Simulation summary

According to PBEsol at r2SCAN's lattice, Al on Si's site next to interstitial H in β-Si3N4 [P63/m] (charge 0, C1 symmetry) has a bond length H-N (at the defect) of 1.086 Å and a distance H···N (to the nearest acceptor that the defect's H faces) of 1.633 Å. At the HSE06 on r2SCAN geometries level, an In atom (bonded to 6 O; 2.92 Å from the defect) at interstitial H (charge -1; as a hydroxyl; nearest metals Zn at 2.6 Å, In at 2.7 Å, In at 2.7 Å, In at 2.7 Å and In at 2.9 Å) in a-InGaZnO4 (cooling rate 270 K/ps) (remark: such values missed their lab check, which had only other elements; a learned potential made the glass; it may ionize in a larger cell; metals trap two of the electrons, and in HSE06 such forms are almost never as stable as charge +1; the sign means little, as η is near 1) shows a quadrupole coupling C_Q of ¹¹⁵In of 290 MHz.